{"formula": "amorphous InGaZnO4 with a low mass density of 5.24 g cm⁻³", "case": "O atom (bonded to 2 In and 2 Zn; 3.67 Å from the defect) at an O vacancy (charge 0; the missing O was bonded to 2 In and 2 Zn; nearest metals In at 1.7 Å, Zn at 1.9 Å, In at 2.1 Å, Zn at 2.1 Å and Ga at 3.4 Å)", "xc": "HSE06 on r2SCAN geometries", "remark": "such values missed their lab check; a learned potential made the glass; the sign means little, as η is near 1", "¹⁷O NMR quadrupolar coupling parameter C_Q [MHz]": 2.67}